| Crystal | Space group | Method | Calculated energy gap between occupied and unoccupied states [eV] |
|---|---|---|---|
| SnPtSSe₃ | Pm | PBE+D3(BJ) | 0.000 |